Crystal; System; Functional; Remark; Result
a-InGaZnO4 (cooling rate 270 K/ps); "O atom (of a hydroxyl; neighbours In at 2.10 Å (which has 5 O), Zn at 2.14 Å (4 O), Zn at 2.23 Å (4 O); H at 0.975 Å; 0.97 Å from the defect) at interstitial H (charge +1; as a hydroxyl; nearest metals Zn at 2.3 Å, Zn at 2.6 Å, In at 2.7 Å, Ga at 2.7 Å and Zn at 2.7 Å)"; r²SCAN; "not checked against measurements; a learned potential made the glass; without the cell's charged background, about 0.2 eV higher per unit of positive charge; with the core hole its sign may differ"; "initial-state O 1s binding-energy shift (relative to its element's mean in the defect-free film) 0.89 eV; initial-state O 1s binding-energy shift (relative to the same atom without the defect) 1.04 eV"
amorphous In-Zn oxide (In:Zn = 5:1); "O atom (neighbours In at 2.09 Å (which has 5 O), In at 2.12 Å (6 O), In at 2.20 Å (5 O), In at 2.39 Å (5 O); 2.7 Å from the defect) at interstitial H (charge -1; as H on metal; nearest metals In at 1.8 Å, In at 2.3 Å, In at 2.4 Å, In at 3.6 Å and In at 3.7 Å)"; r²SCAN; "not checked against measurements; a learned potential made the glass; usually not the lowest form at this charge; includes a lasting rearrangement of the glass; without the cell's charged background, about 0.2 eV higher per unit of positive charge; with the core hole its sign may differ"; "initial-state O 1s binding-energy shift (relative to its element's mean in the defect-free film) 0.42 eV; initial-state O 1s binding-energy shift (relative to the same atom without the defect) 0.65 eV"
amorphous Ga-Zn oxide (Ga:Zn = 5:1); "O atom (bonded to 3 Ga; 2.07 Å from the defect) at an O vacancy (charge 0; the missing O was bonded to 3 Ga; nearest metals Ga at 1.5 Å, Ga at 1.6 Å, Ga at 2.3 Å, Ga at 3.4 Å and Ga at 3.4 Å)"; r²SCAN; "not checked against measurements; a learned potential made the glass; with the core hole its sign may differ"; "initial-state O 1s binding-energy shift (relative to its element's mean in the defect-free film) 0.19 eV; initial-state O 1s binding-energy shift (relative to the same atom without the defect) 0.41 eV"
amorphous In-Ga-Zn oxide (In:Ga:Zn = 2:3:1); "O atom (bonded to 2 In, 1 Ga and 1 Zn; to 2 In and 2 Ga without the defect; 1.54 Å from the defect) at an O vacancy (charge +2; the missing O was bonded to 2 In and 2 Zn; nearest metals In at 1.8 Å, Zn at 2.0 Å, Zn at 2.3 Å, In at 3.0 Å and Ga at 3.3 Å)"; r²SCAN; "not checked against measurements; a learned potential made the glass; without the cell's charged background, about 0.2 eV higher per unit of positive charge; with the core hole its sign may differ"; "initial-state O 1s binding-energy shift (relative to its element's mean in the defect-free film) 0.12 eV; initial-state O 1s binding-energy shift (relative to the same atom without the defect) 0.16 eV"
amorphous indium-gallium oxide (1:5 In:Ga); "O atom (neighbours Ga at 1.81 Å (which has 4 O), Ga at 1.89 Å (5 O), Ga at 2.00 Å (4 O); 2.4 Å from the defect) at an O vacancy with one H 4.1 Å away (charge +1; as H on metal; the missing O was bonded to 3 Ga; the metals nearest to the vacant site are Ga at 2.2 Å, Ga at 2.6 Å, Ga at 2.9 Å, Ga at 3.1 Å and Ga at 3.1 Å)"; r²SCAN; "not checked against measurements; a learned potential made the glass; without the cell's charged background, about 0.2 eV higher per unit of positive charge; with the core hole its sign may differ"; "initial-state O 1s binding-energy shift (relative to its element's mean in the defect-free film) -0.19 eV; initial-state O 1s binding-energy shift (relative to the same atom without the defect) -0.91 eV"
amorphous Ga-Zn oxide (Ga:Zn = 1:2); "O atom (bonded to 1 Ga and 3 Zn; 3.47 Å from the defect) at an O vacancy (charge +2; the missing O was bonded to 1 Ga and 3 Zn; nearest metals Zn at 2.1 Å, Ga at 2.3 Å, Zn at 2.5 Å, Zn at 2.7 Å and Zn at 2.9 Å)"; r²SCAN; "not checked against measurements; a learned potential made the glass; includes a lasting rearrangement of the glass; without the cell's charged background, about 0.2 eV higher per unit of positive charge; with the core hole its sign may differ"; "initial-state O 1s binding-energy shift (relative to its element's mean in the defect-free film) 0.25 eV; initial-state O 1s binding-energy shift (relative to the same atom without the defect) 0.07 eV"
amorphous In-Ga-Zn oxide (In:Ga:Zn = 1:2:1); "O atom (bonded to 1 In and 2 Ga; 3.48 Å from the defect) at interstitial H (charge -1; as a hydroxyl; nearest metals Ga at 2.5 Å, Ga at 2.5 Å, Ga at 2.8 Å, In at 2.8 Å and In at 3.0 Å)"; r²SCAN; "not checked against measurements; a learned potential made the glass; it may ionize in a larger cell; metals trap two of the electrons, and in HSE06 such forms are almost never as stable as charge +1; includes a lasting rearrangement of the glass; without the cell's charged background, about 0.2 eV higher per unit of positive charge; with the core hole its sign may differ"; "initial-state O 1s binding-energy shift (relative to its element's mean in the defect-free film) 0.24 eV; initial-state O 1s binding-energy shift (relative to the same atom without the defect) 0.13 eV"
In-Ga-Zn oxide (amorphous, 1:4:1 metal atomic ratio); "O atom (bonded to 2 In, 1 Ga and 1 Zn; 3.59 Å from the defect) at interstitial H (charge -1; as a hydroxyl; nearest metals Zn at 2.4 Å, Ga at 2.5 Å, In at 2.6 Å, Zn at 2.7 Å and Zn at 2.7 Å)"; r²SCAN; "not checked against measurements; a learned potential made the glass; it may ionize in a larger cell; metals trap two of the electrons, and in HSE06 such forms are almost never as stable as charge +1; without the cell's charged background, about 0.2 eV higher per unit of positive charge; with the core hole its sign may differ"; "initial-state O 1s binding-energy shift (relative to its element's mean in the defect-free film) -0.30 eV; initial-state O 1s binding-energy shift (relative to the same atom without the defect) -0.33 eV"
In-Ga-Zn oxide (amorphous, 4:1:1 metal atomic ratio); "O atom (bonded to 2 In and 1 Ga; 3.92 Å from the defect) at an O vacancy (charge 0; the missing O was bonded to 4 In; nearest metals In at 1.8 Å, In at 2.0 Å, In at 2.4 Å, In at 2.7 Å and In at 3.6 Å)"; r²SCAN; "not checked against measurements; a learned potential made the glass; it may ionize in a larger cell; with the core hole its sign may differ"; "initial-state O 1s binding-energy shift (relative to its element's mean in the defect-free film) -0.20 eV; initial-state O 1s binding-energy shift (relative to the same atom without the defect) 0.04 eV"
amorphous In-Ga-Zn oxide (In:Ga:Zn = 1:1:4); "O atom (bonded to 1 In and 3 Zn; 3.49 Å from the defect) at interstitial H (charge -1; as a hydroxyl; nearest metals Zn at 2.3 Å, Zn at 2.5 Å, Zn at 2.5 Å, Zn at 2.6 Å and Ga at 2.9 Å)"; r²SCAN; "not checked against measurements; a learned potential made the glass; it may ionize in a larger cell; metals trap two of the electrons, and in HSE06 such forms are almost never as stable as charge +1; includes a lasting rearrangement of the glass; without the cell's charged background, about 0.2 eV higher per unit of positive charge; with the core hole its sign may differ"; "initial-state O 1s binding-energy shift (relative to its element's mean in the defect-free film) -0.35 eV; initial-state O 1s binding-energy shift (relative to the same atom without the defect) -0.12 eV"
amorphous indium-gallium oxide (1:2 In:Ga); "O atom (bonded to 2 In and 1 Ga; 3.49 Å from the defect) at interstitial H (charge +1; as a hydroxyl; nearest metals Ga at 2.5 Å, Ga at 2.6 Å, Ga at 2.8 Å, Ga at 2.9 Å and In at 3.1 Å)"; r²SCAN; "not checked against measurements; a learned potential made the glass; includes a lasting rearrangement of the glass; without the cell's charged background, about 0.2 eV higher per unit of positive charge; with the core hole its sign may differ"; "initial-state O 1s binding-energy shift (relative to its element's mean in the defect-free film) 0.01 eV; initial-state O 1s binding-energy shift (relative to the same atom without the defect) -0.24 eV"
In-Ga-Zn oxide (amorphous, 1:1:2 metal atomic ratio); "O atom (bonded to 2 In and 2 Zn; 2.77 Å from the defect) at an O vacancy (charge +2; the missing O was bonded to 2 In, 1 Ga and 1 Zn; nearest metals In at 2.3 Å, Zn at 2.5 Å, Ga at 2.8 Å, In at 2.8 Å and Ga at 3.0 Å)"; r²SCAN; "not checked against measurements; a learned potential made the glass; without the cell's charged background, about 0.2 eV higher per unit of positive charge; with the core hole its sign may differ"; "initial-state O 1s binding-energy shift (relative to its element's mean in the defect-free film) 0.01 eV; initial-state O 1s binding-energy shift (relative to the same atom without the defect) 0.20 eV"
In-Ga-Zn oxide (amorphous, 2:1:3 metal atomic ratio); "O atom (bonded to 1 In and 3 Zn; 2.63 Å from the defect) at an O vacancy holding two H (charge 0; as two H on metals; the missing O was bonded to 3 In and 1 Zn; nearest metals In at 2.0 Å, In at 2.1 Å, Zn at 2.5 Å, In at 2.6 Å and Zn at 3.2 Å)"; r²SCAN; "not checked against measurements; a learned potential made the glass; with the core hole its sign may differ"; "initial-state O 1s binding-energy shift (relative to its element's mean in the defect-free film) 0.45 eV; initial-state O 1s binding-energy shift (relative to the same atom without the defect) -0.03 eV"
amorphous In-Ga-Zn oxide (In:Ga:Zn = 5:1:6); O atom (neighbours Zn at 2.01 Å (which has 5 O), Zn at 2.02 Å (4 O), Zn at 2.12 Å (4 O), In at 2.21 Å (5 O)), defect-free, quenched sample 7; r²SCAN; "not checked against measurements; a learned potential made the glass"; initial-state O 1s binding-energy shift (relative to its element's mean in the defect-free film) -0.08 eV
In-Ga-Zn oxide (amorphous, 1:3:2 metal atomic ratio); "O atom (bonded to 2 In and 2 Zn; 3.75 Å from the defect) at interstitial H (charge -1; as a hydroxyl; nearest metals Ga at 2.3 Å, Zn at 2.4 Å, Zn at 2.7 Å, In at 2.8 Å and Ga at 2.8 Å)"; r²SCAN; "not checked against measurements; a learned potential made the glass; metals trap two of the electrons, and in HSE06 such forms are almost never as stable as charge +1; includes a lasting rearrangement of the glass; without the cell's charged background, about 0.2 eV higher per unit of positive charge; with the core hole its sign may differ"; "initial-state O 1s binding-energy shift (relative to its element's mean in the defect-free film) -0.35 eV; initial-state O 1s binding-energy shift (relative to the same atom without the defect) 0.18 eV"
amorphous gallium-zinc oxide (2:1 Ga:Zn); "O atom (bonded to 2 Ga and 1 Zn; 2.78 Å from the defect) at an O vacancy holding one H (charge +1; as H on metal; the missing O was bonded to 2 Ga and 1 Zn; nearest metals Ga at 1.8 Å, Zn at 2.1 Å, Ga at 2.7 Å, Ga at 3.6 Å and Ga at 3.6 Å)"; r²SCAN; "not checked against measurements; a learned potential made the glass; without the cell's charged background, about 0.2 eV higher per unit of positive charge; with the core hole its sign may differ"; "initial-state O 1s binding-energy shift (relative to its element's mean in the defect-free film) -0.06 eV; initial-state O 1s binding-energy shift (relative to the same atom without the defect) -0.09 eV"